DFT results

| Crystal | Space group | Case | Method | Result |
|---|---|---|---|---|
| ScMn6Ge6 | P6/mmm | germanium–manganese anti-site defect pair, charge: 0 | r²SCAN | defect formation energy E_form of a closely spaced antisite pair 2.48 eV |
| NiC6N2H4Br2 | Pmc21 | (010)-oriented surface, terminated by H (out of HBr) over C (out of 3 C), H, H, 2 C (out of 3 C), Br (out of HBr) and CN | r2SCAN+rVV10 | atom-projected moment m of the Ni atoms closest to the surface 1.52 μB |
| MgGeTeO6 | P-31c | neutral magnesium monovacancy (V(Mg)), Mg-rich | r²SCAN | ΔEf without atomic relaxation 11.56 eV; variation of the total magnetic moment 2 μB |
| LaPt2B | P6222 | neutral Pt vacancy, Pt-rich | r²SCAN | E_f 2.4 eV |